First-principles data

[vdW-DF-cx] Si₅C (Cmc2₁, no. 36), point defect O_C, substitution level 1/6 (remark: doubtful: it includes the strain energy of another functional's geometry): substitution energy = -3.37 eV